Computed values

r²SCAN+rVV10 gives orthorhombic Th2Te3 (space group Pnma) a plasma energy along the a direction of 0.94 eV, a ħω_p,b of 1.50 eV, an ωp,c of 0.93 eV and a maximum plasma frequency over all directions of 1.50 eV.

r²SCAN+rVV10 gives orthorhombic Y4Te3I (space group Cmmm) a plasma energy along the a direction of 2.53 eV, a ħω_p,b of 3.00 eV, an ωp,c of 4.39 eV and a maximum plasma frequency over all directions of 4.39 eV.